Calculations on an O vacancy near the interface of SiO2 on the polar faces of GaN (4.8 Å into the amorphous SiO2 from interface 2, the N face, (000-1), of GaN against SiO2, at a site bonded to 2 Si) with TASK (remark: one site in one model; a nearby site is lower; a lower state of another sort isn't counted; the same calculation in HSE06 missed its lab check) yield a transition level above valence band of GaN (+2/0) of 0.80 eV.
With hybrid DFT (HSE06), we obtain for a near-interface H_i at the GaN(0001)/pseudomorphic Al0.5Ga0.5N interface (GaN side of interface 1 ((0001) Ga face, adjoining Al0.5Ga0.5N), distance 5.3 Å, bonded neighbors 1 N for charge +1 and 3 Ga for charge -1) (remark: one site in one model; this method missed its lab check) a transition level above valence band of GaN (+1/-1) of 2.91 eV, a transition level below conduction band of GaN (+1/-1) of 0.30 eV, a transition level above valence band of Al0.5Ga0.5N (+1/-1) of 3.36 eV and a transition level below conduction band of Al0.5Ga0.5N (+1/-1) of 0.78 eV.
Calculations on an N vacancy in the near-interface region of Si3N4 on polar-face GaN (GaN(0001)/a-Si3N4, Ga face, interface 1, 3.7 Å into a-Si3N4, site coordinated by 3 Si) with hybrid DFT (HSE06) (remark: one site in one model; a metastable level; the defect moves or rebonds away from this site; includes a wider rearrangement of the stack; not converged with the cell's size; this method missed its lab check) yield a transition level above valence band of GaN (+1/0) of 2.75 eV, a transition level below conduction band of GaN (+1/0) of 0.46 eV, a transition level above valence band of amorphous Si3N4 (+1/0) of 2.32 eV, a transition level below conduction band of amorphous Si3N4 (+1/0) of 2.12 eV, a transition level above valence band of GaN (0/-1) of 2.18 eV and a transition level below conduction band of GaN (0/-1) of 1.03 eV.
With DFT (r2SCAN), we obtain for V_O near the Al2O3/GaN(0001) interface (GaN(000-1)/a-Al2O3, N face, interface 2, 4.7 Å into a-Al2O3, site coordinated by 3 Al) (remark: one site in one model; includes a wider rearrangement of the stack; a lower structure may be missing; the same calculation in HSE06 missed its lab check) a transition level above valence band of GaN (+2/+1) of 1.96 eV.
With TASK, we obtain for an N vacancy with added F near the interface of pseudomorphic Al0.25Ga0.75N on GaN(0001) (Al0.25Ga0.75N/GaN interface 1, gallium-polar (0001) orientation of the GaN, 1.6 Å into the GaN) (remark: one site in one model; the same calculation in HSE06 missed its lab check) a transition level above valence band of GaN (+2/0) of 2.43 eV.
Calculations on interstitial H near the interface of Al2SiO5 on GaN(0001) (5.1 Å into the GaN from interface 2, the N face, (000-1), of GaN against Al2SiO5, bonded to 1 Ga + 1 N at charge +1, bonded to 3 Ga at charge -1) with hybrid DFT (HSE06) (remark: one site in one model; this method missed its lab check) yield a transition level above valence band of GaN (+1/-1) of 2.77 eV, a transition level below conduction band of GaN (+1/-1) of 0.44 eV, a transition level above valence band of amorphous Al2SiO5 (+1/-1) of 3.72 eV and a transition level below conduction band of amorphous Al2SiO5 (+1/-1) of 2.00 eV.